First-principles data

Crystal & Symmetry & System & Theory & Remark & Result \\
\hline
the aqueous conversion of [Fe(C6H4NO2)(H2O)4]²⁺ (octahedral, sextet, ligand bound by 1 carboxyl O and 1 ring N) to [Fe(C6H5NO2)(OH)(H2O)4]²⁺ (octahedral, sextet, ligand bound by 1 carboxyl O, protonated at ring N) & - & balanced by liquid water; ligand, in any protonation state: picolinate & ωB97M-V/SMD//B3LYP-D4 with 12 explicit outer waters and a learned potential's vibrations & not checked against measurements; unsure by about 10 kJ/mol & standard Gibbs energy change at 25 °C 17.0 kJ/mol \\
BCl$_2$(PH$_3$)⁺ → PH$_3$⁺ + BCl$_2$ (gas phase) & - & - & ωB97M-V//ωB97X-D3(BJ) & not checked against measurements & dissociation energy at 0 K 4.60 eV \\
diamond cubic Si & Fd-3m & C on Si's site next to Sb on Si's site, charge -1, Cs but nearly C3v symmetry, local vibrational mode: the highest of 2 & r2SCAN & - & isotope shift of the harmonic wavenumber (¹³C in place of ¹²C at the defect's C) -24.5 cm-1 \\
Al,Ce-codoped polar orthorhombic (Pca2_1) HfO$_2$ with Al on 6.25% and Ce on 3.12% of the cation sites and compensating vacancies on 1.56% of the O sites & - & stress-free, one quasi-random Hf29Al2CeO63 cell & PBEsol & not checked against measurements & calculated band gap (counting any defect levels) 1.7 eV \\
amorphous HfO2 with 6.7 OH per nm² & - & surface Hf atom (bonded to 6 O, and to Cl of the adsorbate; 1.4 Å below the adsorbate-free surface's top heavy atom) beside reacted HCl (split into Cl (on Hf) and H (on O)), coverage 0.84 per nm² & r²SCAN+rVV10 & one small patch, and a learned potential made the glass; other products may be lower & shortest bond length Hf-O 2.01 Å; longest bond length Hf-O 2.28 Å; bond length Hf-Cl (to the adsorbate) 2.53 Å \\
4H-SiC:Ge (P63mc, [Ge] = 1.3×10²¹ cm⁻³, 2.78% of C sites) & - & periodic array of neutral dopants, site beside 4 Si (quasi-cubic), at the undoped r2SCAN lattice, site symmetry 3m, no spin-orbit coupling & LAK on r²SCAN geometries & not checked against measurements; another form is close in energy, and other methods may prefer it; the valence band edge is ill-defined & calculated mean energy of the second-lowest impurity band in the gap (above the valence band edge) 0.49 eV; calculated bottom of the second-lowest impurity band in the gap (above the valence band edge) 0.17 eV; calculated top of the second-lowest impurity band in the gap (above the valence band edge) 0.72 eV; filling of the second-lowest impurity band in the gap 100 %; share on Ge of the second-lowest impurity band in the gap 27 %; share on Ge's neighbors of the second-lowest impurity band in the gap 19 % \\
beta-Ga2O3 & C2/m & C on O's site next to C on O's site, charge -1, spin 1/2, on the O site with 3 Ga at a mean 1.87 Å and the O site with 3 Ga at a mean 1.87 Å, about C2h symmetry, nucleus: O with 4 Ga at 1.86 to 2.25 Å, 2.8 Å from the atom with the most spin, mean of 4 alike & HSE06 & - & principal ¹⁷O hyperfine value (smallest in size) -0.97 MHz; principal ¹⁷O hyperfine value (middle in size) 2.82 MHz; principal ¹⁷O hyperfine value (largest in size) 3.18 MHz; core-polarization part of the isotropic ¹⁷O hyperfine coupling 0.86 MHz \\
supported Ti_6 cluster on bare MgO(100) & - & lowest flat-lying form & r²SCAN+rVV10 & - & shortest Ti-Ti distance within the cluster 2.37 Å; shortest distance to a surface O atom 2.06 Å; net Bader charge on the cluster 0.18 e; net Hirshfeld spin moment on the cluster 5.6 μB; adhesion energy against the free cluster frozen in this shape (positive if bound) 7.59 eV \\